Computed values

Compound, Space group, Case, measured, Method, Vacuum work function [eV]
silver (Ag), Fm-3m, "(001) face, t_film = 16.0 Å", "work function 4.64 eV (fcc, single crystal, (001) face)", r²SCAN, 4.21
AuCu3-type YIn3, Pm-3m, "(111) surface, 8.1 Å film", -, LDA, 3.90